Calculations on Sb on As's site in monoclinic As2Se3 (space group P21/c) (on the 4e site with 3 Se neighbours at a mean 2.43 Å, with the pure elements as reservoirs) with rev-vdW-DF2 with HSE06 band edges (remark: not checked against measurements) yield a formation energy with the Fermi level at midgap of -0.21 eV and a favoured charge state with the Fermi energy at the middle of the band gap of 0.00 e.
With RPBE, we obtain for the Σ59 (553)[1-10] symmetric tilt grain boundary in rock-salt ZrN (remark: not checked against measurements; the cut leaves faces that lie above the crystal's plain ones) a work of separation per unit area of 2.82 J/m².